Calculated properties

Cu2AgAu (space group P2/m); DFT-LDA; density of states within about 0.2 eV of the Fermi level: 0.297 states/eV per atom; mean Fermi velocity: 10.31 10⁵ m/s
HfCuNiAl (space group F4̄3m, No. 216), on the lattice of HfPdNiAl; r2SCAN meta-GGA; density of states within about 0.2 eV of the Fermi level: 0.438 states/eV per atom; mean Fermi velocity: 4.266 10⁵ m/s; largest spin moment on one atom: 0.000 μB; Drude plasma energy (mean over directions): 3.839 eV; resistivity times mean free path, ρλ (mean over directions): 15.72 10⁻¹⁶ Ω m²
VWNbC₃ (space group Imm2, No. 44); r2SCAN meta-GGA; density of states within about 0.2 eV of the Fermi level: 0.499 states/eV per atom; Drude plasma energy (mean over directions): 6.718 eV; resistivity times mean free path, ρλ (mean over directions): 6.664 10⁻¹⁶ Ω m²
Nb₄Mo₃Ru (space group Pmmm, No. 47); DFT-LDA; density of states within about 0.2 eV of the Fermi level: 0.595 states/eV per atom
Hf₃TaN (space group Pm3̄m, No. 221); r2SCAN meta-GGA; density of states within about 0.2 eV of the Fermi level: 0.516 states/eV per atom; Drude plasma energy (mean over directions): 4.576 eV; resistivity times mean free path, ρλ (mean over directions): 12.63 10⁻¹⁶ Ω m²
ordered Ta₀.₂Nb₀.₈ (space group I4/mmm, No. 139), on the lattice of TaMo4; mBEEF; density of states within about 0.2 eV of the Fermi level: 1.274 states/eV per atom
YRuAl (space group P6̄2m, No. 189); r2SCAN meta-GGA; density of states within about 0.2 eV of the Fermi level: 0.546 states/eV per atom
HfAuCuIn (space group F4̄3m, No. 216); r2SCAN meta-GGA; density of states within about 0.2 eV of the Fermi level: 0.312 states/eV per atom; mean Fermi velocity: 7.636 10⁵ m/s; Drude plasma energy (mean over directions): 5.434 eV; resistivity times mean free path, ρλ (mean over directions): 13.84 10⁻¹⁶ Ω m²
Pd₃In (space group Pm3̄m, No. 221), +1.6% uniaxial strain along [110], other dimensions held; HSE06 hybrid DFT; density of states within about 0.2 eV of the Fermi level: 0.480 states/eV per atom; mean Fermi velocity: 5.276 10⁵ m/s; energy relative to the unstrained cell: 2.690 meV/atom; uniaxial stress, positive in tension: 3.243 GPa
CsNiH (space group Cmcm); r2SCAN meta-GGA; density of states within about 0.2 eV of the Fermi level: 0.317 states/eV per atom
rhombohedral nickel carbide, +2% uniaxial strain along [11-20]; DFT (PBEsol); density of states within about 0.2 eV of the Fermi level: 0.648 states/eV per atom; energy relative to the unstrained cell: 1.890 meV/atom; uniaxial stress, positive in tension: 3.260 GPa
CaGaIn5 (space group P4/mmm); DFT (PBEsol); density of states within about 0.2 eV of the Fermi level: 0.395 states/eV per atom
gadolinium nickelate (space group R3̄c, No. 167); PBEsol+U; density of states within about 0.2 eV of the Fermi level: 0.121 states/eV per atom; spin polarisation near the Fermi level: 100 %; largest spin moment on one atom: 6.851 μB
BaY (space group P-6m2); HSE06 hybrid DFT; density of states within about 0.2 eV of the Fermi level: 1.592 states/eV per atom; mean Fermi velocity: 2.051 10⁵ m/s
FeCo₃Mn₄ (space group Im3̄m, No. 229); r2SCAN meta-GGA (remark: doubtful); density of states within about 0.2 eV of the Fermi level: 0.562 states/eV per atom; spin polarisation near the Fermi level: 77.86 %; largest spin moment on one atom: 3.255 μB
Sr2Ir3Ag (space group R-3m); vdW-DF-cx; density of states within about 0.2 eV of the Fermi level: 1.036 states/eV per atom